Simulation summary

compound, space group, case, method, transition level above valence band (+1/-1) [eV], transition level below conduction band (+1/-1) [eV]
orthorhombic BiSbSe3, Pnma, Te on Sb's site, r2SCAN+rVV10 with HSE06 band edges, 1.07, 0.27